Computed values

| Crystal | Symmetry | Case | Functional | Remark | Result |
|---|---|---|---|---|---|
| NbWAl₆ | No. 65 | - | LDA | - | density of states N(E) averaged over approximately E_F ± 0.4 eV 0.349 states/eV per atom |
| Sc₄Ir₇Si₆ | No. 229 | Sb-on-Si substitution, 1/12 substitution | r2SCAN | - | density of states N(E) averaged over approximately E_F ± 0.4 eV 0.353 states/eV per atom |
| Re₂MoO₉ | No. 65 | neutral Mo-on-Re antisite, 24-atom supercell | PBE | doubtful | density of states N(E) averaged over approximately E_F ± 0.4 eV 0.220 states/eV per atom |
| Ti3C2Si | P63/mmc | neutral Si vacancy, 48-atom cell | PBEsol | - | density of states N(E) averaged over approximately E_F ± 0.4 eV 0.351 states/eV per atom |
| Zr₂CN | No. 6 | Cl-on-C substitution (site 2 of 4), x_Cl = 25% | r2SCAN | - | density of states N(E) averaged over approximately E_F ± 0.4 eV 0.316 states/eV per atom |
| AuCu3-type LuPd₃ | - | - | PBE | doubtful | density of states N(E) averaged over approximately E_F ± 0.4 eV 0.480 states/eV per atom |
| Mg3Sn | Cmmm | - | revPBE+D3 | - | density of states N(E) averaged over approximately E_F ± 0.4 eV 0.406 states/eV per atom |
| Sr₂NbTiO₆ | No. 123 | - | r2SCAN | - | density of states N(E) averaged over approximately E_F ± 0.4 eV 0.213 states/eV per atom |
| Pt3In7 | Im-3m | - | r²SCAN+rVV10 | doubtful | density of states N(E) averaged over approximately E_F ± 0.4 eV 0.261 states/eV per atom |
| Zr₃PtS₄Te₄ | No. 6 | neutral Pt-on-Zr antisite (site 1 of 3), 24-atom supercell | rev-vdW-DF2 | - | density of states N(E) averaged over approximately E_F ± 0.4 eV 0.227 states/eV per atom |
| Si₂CGe | No. 156 | neutral Si monovacancy (site 2 of 4), 32-atom supercell | PBE | - | density of states N(E) averaged over approximately E_F ± 0.4 eV 0.166 states/eV per atom |
| BaTaS₃ | No. 194 | - | PBEsol | doubtful | density of states N(E) averaged over approximately E_F ± 0.4 eV 0.262 states/eV per atom |
| Zr₆GaTe₂ | No. 189 | - | SCAN | doubtful | density of states N(E) averaged over approximately E_F ± 0.4 eV 0.655 states/eV per atom |
| B2 CoAl | Pm-3m | - | PBE | - | density of states N(E) averaged over approximately E_F ± 0.4 eV 0.418 states/eV per atom |
| LiMg₂Pt | No. 166 | +2% biaxial strain in the (111) plane | r2SCAN | - | density of states N(E) averaged over approximately E_F ± 0.4 eV 0.337 states/eV per atom |
| HfSTe | - | Bi substituting for Te in a sheet, 8.33% Bi | LDA | - | density of states N(E) averaged over approximately E_F ± 0.4 eV 0.264 states/eV per atom |
| CuAl₂S₄ | - | two-dimensional (2D) nanosheet | AM05 | - | density of states N(E) averaged over approximately E_F ± 0.4 eV 0.382 states/eV per atom |
| ordered Sn₀.₁Ge₀.₉ | No. 8 | neutral Ge monovacancy (site 3 of 9), 30-atom supercell | LDA | - | density of states N(E) averaged over approximately E_F ± 0.4 eV 0.197 states/eV per atom |
| HfZr₅N₆ | No. 10 | - | r2SCAN | - | density of states N(E) averaged over approximately E_F ± 0.4 eV 0.311 states/eV per atom |
| ordered Zr₀.₈Ti₀.₂N | No. 166 | S-on-N substitution (site 2 of 3), x_S = 20% | LDA | - | density of states N(E) averaged over approximately E_F ± 0.4 eV 0.433 states/eV per atom |
| Au₃Ag₃Sn₂ | No. 38 | Ni-on-Au substitution (site 2 of 2), 1/12 substitution | r2SCAN | - | density of states N(E) averaged over approximately E_F ± 0.4 eV 0.302 states/eV per atom |
| W₃AlC₂ | No. 194 | Ga-on-Al substitution, x_Ga = 25% | r2SCAN | - | density of states N(E) averaged over approximately E_F ± 0.4 eV 0.591 states/eV per atom |
| WTi₅C₆ | No. 2 | B-on-C substitution (next to 4 Ti and 2 W), 1/18 substitution | PBE | - | density of states N(E) averaged over approximately E_F ± 0.4 eV 0.265 states/eV per atom |
| HfC | No. 139 | +1% biaxial strain in the (001) plane | r2SCAN | - | density of states N(E) averaged over approximately E_F ± 0.4 eV 0.126 states/eV per atom |
| TaMo₂N₃ | No. 25 | neutral Mo-on-Ta antisite, 24-atom supercell | SCAN | - | density of states N(E) averaged over approximately E_F ± 0.4 eV 0.455 states/eV per atom |
| Sn2CGe | R3m | P substituting for Ge, 25% P | PBEsol | - | density of states N(E) averaged over approximately E_F ± 0.4 eV 0.224 states/eV per atom |
| BaPbV2Se6 | P-6m2 | - | r²SCAN+rVV10 | - | density of states N(E) averaged over approximately E_F ± 0.4 eV 0.543 states/eV per atom; spin polarization around the Fermi energy 73.90 %; largest on-site spin moment 1.557 μB |
| PtSeTe | No. 156 | Sb-on-Te substitution, x_Sb = 16.7% | PBEsol | - | density of states N(E) averaged over approximately E_F ± 0.4 eV 0.289 states/eV per atom |
| SnGe | Imm2 | P substituting for Ge (site 3 of 5), 1 in 15 | LDA | - | density of states N(E) averaged over approximately E_F ± 0.4 eV 0.137 states/eV per atom |
| TiNbGe₄ | No. 5 | Sc-on-Ti substitution, 1/5 substitution | PBE | - | density of states N(E) averaged over approximately E_F ± 0.4 eV 0.485 states/eV per atom |
| ZrCuSi2 | P4/nmm | - | PBEsol | doubtful | density of states N(E) averaged over approximately E_F ± 0.4 eV 0.352 states/eV per atom |
| Au | Fm-3m | neutral N interstitial, 27-atom cell | PBE | doubtful | density of states N(E) averaged over approximately E_F ± 0.4 eV 0.408 states/eV per atom |